Calculated properties

crystal & case & theory & remark & result \\
\hline
OH-terminated α-Al$_2$O$_3$(0001) with terminal and bridging OH densities of 5.1 and 5.1 nm⁻², respectively & N atom (in C4H13N2Si; bonded to 2 C and Si; accepting an H bond from O) of the adsorbed product of the step O-H* + SiH(NMe2)3 → O-SiH(NMe2)2* + HNMe2, adsorbate coverage of 0.73 per nm² & PBEsol ΔSCF on r2SCAN+rVV10 geometries & its lab check passed, but had no case like this; the product may have lower forms & N 1s core-level binding energy (CLBE, from the surface's pre-adsorption vacuum level, aligned to one measured peak) 404.04 eV \\
bare β-Si3N4(0001) & surface N atom (bonded to 2 Si, and to Ru of the adsorbate; 0.2 Å below the adsorbate-free surface's top heavy atom) beside intact adsorbed Ru(EtCp)2, coverage 0.67 per nm² & PBEsol ΔSCF on r2SCAN+rVV10 geometries & its lab check passed, but had no case like this; the surface is metastable, as it has a lower form; partly dissociated, with a bond stretched by over 18% & N 1s core-level binding energy (CLBE, from the surface's pre-adsorption vacuum level, aligned to one measured peak) 402.82 eV; E$_B$(N 1s) − E$_B$(substrate N 1s) 0.01 eV \\
a-InGaZnO$_4$ with OH coverage of 6.9 nm⁻² & N atom (in C8H18N2W; bonded to C and W, and to Ga of the surface) of the adsorbed product of the step O-H* + O-W(NtBu)2(NMe2)* → (O)2W(NtBu)2* + HNMe2 (earlier: W(NtBu)2(NMe2)2 binds at O-H and loses NMe2 as HNMe2), adsorbate coverage of 0.86 per nm² & HSE06 ΔSCF on r2SCAN+rVV10 geometries & its lab check passed, but had no case like this; one small patch, and a learned potential made the glass; the surface is metastable, as it has a lower form; the product may have lower forms & N 1s core-level binding energy (CLBE, from the surface's pre-adsorption vacuum level, aligned to one measured peak) 402.54 eV \\
hydroxylated m-HfO$_2$($\bar{1}$11) with 2.3 terminal OH, 2.3 bridging OH and 2.3 H$_2$O per nm² & N atom (in C12H33HfN4; bonded to H, 2 C and Hf) of reacted Hf(NEtMe)4 (turned into C12H33HfN4 (with H from the slab, on Hf and O)), adsorbate coverage of 0.76 per nm² & r2SCAN ΔSCF on r2SCAN+rVV10 geometries & its lab check passed, but had no case like this; other products may be lower & N 1s core-level binding energy (CLBE, from the surface's pre-adsorption vacuum level, aligned to one measured peak) 404.61 eV \\
pristine (010) facet of Pnma NiSi (smallest lattice constant b) & N atom (bonded to 2 C and Ta; N-C 1.45 Å, N-Ta 1.94 Å; one of 2 alike) of intact adsorbed Ta(NMe2)5, adsorbate coverage of 0.44 per nm² & r2SCAN ΔSCF on r2SCAN+rVV10 geometries & its lab check passed, but had no case like this; the thin slab distorts; the surface is metastable, as it has a lower form; at best metastable, as a reacted form is lower; a charge-transfer final state, so the main line may lie higher & E$_B$(N 1s) (E$_F$ = 0, calibrated to one experimental line) 399.31 eV \\
AlN(10$\bar{1}$0) slab with each top Al terminated by a single NH$_2$ and each top N by a single H & surface N atom (bonded to 3 H and Al; donating an H bond to N, donating an H bond to O; 0.1 Å above the adsorbate-free surface's top heavy atom) beside reacted acetic acid (split into C2H3O2 (with no bond to the surface) and H (on N)), adsorbate coverage of 1.08 per nm² & PBEsol ΔSCF on r2SCAN+rVV10 geometries & its lab check passed, but had no case like this; other products may be lower & N 1s core-level binding energy (CLBE, from the surface's pre-adsorption vacuum level, aligned to one measured peak) 403.72 eV; E$_B$(N 1s) − E$_B$(substrate N 1s) 2.78 eV \\
(101) surface of α-cristobalite SiO$_2$ with NH$_2$ at a coverage of 4.9 nm⁻² & surface N atom (bonded to H and Si, and to Al of the adsorbate; level with the adsorbate-free surface's top heavy atom) beside the adsorbed product of the step N-H* + AlCl3 → N-AlCl2* + HCl, adsorbate coverage of 0.61 per nm² & HSE06 ΔSCF on r2SCAN+rVV10 geometries & its lab check passed, but had no case like this; one of several forms of this termination; the surface is metastable, as it has a lower form; the product may have lower forms & N 1s core-level binding energy (CLBE, from the surface's pre-adsorption vacuum level, aligned to one measured peak) 401.93 eV \\
GaN(10-10), with one NH2 on each top Ga and one H on each top N & surface N atom (bonded to 3 H and Ga; donating an H bond to N, donating an H bond to O; 0.1 Å above the adsorbate-free surface's top heavy atom) beside reacted acetic acid (split into C2H3O2 (with no bond to the surface) and H (on N)), coverage 1.01 per nm² & HSE06 ΔSCF on r2SCAN+rVV10 geometries & its lab check passed, but had no case like this; other products may be lower & N 1s core-level binding energy (CLBE, from the surface's pre-adsorption vacuum level, aligned to one measured peak) 403.97 eV; E$_B$(N 1s) − E$_B$(substrate N 1s) 2.78 eV \\
adsorbate-free Cu(111) & N atom (bonded to 2 C and As; one of 2 alike) of intact adsorbed As(NMe2)3, adsorbate coverage of 1.14 per nm² & RPBE ΔSCF on r2SCAN+rVV10 geometries & its lab check passed, but had no case like this; the hole is probably overscreened in this small cell & E$_B$(N 1s) (E$_F$ = 0, calibrated to one experimental line) 398.90 eV \\
adsorbate-free Ir(111) & N atom (bonded to O and Co) of intact adsorbed Co(CO)3(NO), adsorbate coverage of 0.98 per nm² & RPBE ΔSCF on r2SCAN+rVV10 geometries & its lab check passed, but had no case like this; at best metastable, as a reacted form is lower & E$_B$(N 1s) (E$_F$ = 0, calibrated to one experimental line) 400.29 eV \\
amorphous HfO2 between TaN(001) electrodes with 4.8 more O per nm² & N atom (bonded to 1 Ta at 1.90 Å and 2 Hf at 2.19 Å; 0.1 Å from the defect's centre; 1.9 Å into the amorphous HfO2 from the electrode's outer plane) at an O vacancy (2.0 Å into the amorphous HfO2 from the electrode's outer plane) in a stack & r2SCAN ΔSCF & atoms' shifts narrowly missed their lab check; one small model of the interface; the stack has a lower, rebuilt form; includes a wider rearrangement of the stack; atoms move off their sites & N 1s core-electron binding energy (CEBE) from the Fermi level, with one-line calibration to experiment 396.32 eV; N 1s core-level shift relative to the mean binding energy inside the defect-free electrode -1.71 eV \\
bare cubic TaN(100), distorted & N atom (bonded to C and W, and to Ta of the surface) of intact adsorbed W(NtBu)2(NMe2)2, coverage 0.65 per nm² & r2SCAN ΔSCF on r2SCAN+rVV10 geometries & its lab check passed, but had no case like this; the thin slab distorts; the surface is metastable, as it has a lower form; the slab is probably too thin, so it may be 0.4 eV off; at best metastable, as a reacted form is lower; a bond of the surface opens & E$_B$(N 1s) (E$_F$ = 0, calibrated to one experimental line) 397.66 eV; E$_B$(N 1s) − E$_B$(substrate N 1s) -0.76 eV; N 1s CLS in the initial-state approximation, relative to the substrate peak -0.99 eV; N 1s final-state shift vs. the substrate line 0.23 eV \\